Be10K3Li7P10 [Pm, No. 6] | r²SCAN+rVV10 | formation energy -0.60 eV/atom
GeMn2Rh [F-43m, No. 216] | r2SCAN | density 8.48 g/cm³ | energy above competing phases 72 meV/atom | cohesive energy 4.29 eV/atom | states at Fermi level 0.41 per eV per atom
Li2MnOS [I212121, No. 24] | r2SCAN | volume 12.4 Å³/atom
BrCa2Cl5Cs2 [P4/m, No. 83] | HSE06 | theoretical least direct gap 6.83 eV
Sc3CNHCl [P2/m, No. 10] | r²SCAN+rVV10 | formation energy -1.56 eV/atom
CeThN3 [C2/m] | PBEsol | density 9.11 g/cm³
CaPt3P [P4/nmm] | r²SCAN+rVV10 | formation energy -0.94 eV/atom
Li2CdSnS4 [I-4] | HSEsol | magnetic moment 0.00 μB/atom
H8SiSr [I-4m2, No. 119] | PBE | magnetic moment 0.00 μB/atom
FeRuO4 [I41md], double counting: following, kelvin: 600 | PBEsol+DMFT at 600 K, paramagnetic | gap of the paramagnet by DMFT 0.0 eV | paramagnet's largest lasting local moment along one axis by DMFT 4.3 μB | largest instantaneous local moment along one axis by DMFT 4.40 μB
oxygen [I4/mmm, No. 139] | r²SCAN+D4 | volume 14.8 Å³/atom
VRe3C [P63/mmc] | r2SCAN | volume 12.5 Å³/atom